First-principles data

zuktamrurite (FeP2), biaxially strained by +1.5% in the (001) plane
functional: LDA
energy relative to the unstrained cell: 9.070 meV/atom
mean in-plane stress, positive in tension: 8.011 GPa

In3AlSb4 [Cm], +1% biaxial strain in the (010) plane
functional: r2SCAN
energy relative to the unstrained cell: 1.937 meV/atom
mean in-plane stress, positive in tension: 0.905 GPa

Sn8STe7 [Pmmm, orthorhombic], biaxially strained by -3% in the (100) plane
functional: PET-OMAD-S (machine-learned potential)
energy relative to the unstrained cell: 14.73 meV/atom
mean in-plane stress, positive in tension: -2.654 GPa

SnSi3C4 [P-43m, cubic], under uniaxial strain of +1% in the [111] direction
functional: PET-MAD-S 1.6 (machine-learned potential)
energy relative to the unstrained cell: 1.594 meV/atom
uniaxial stress, positive in tension: 4.398 GPa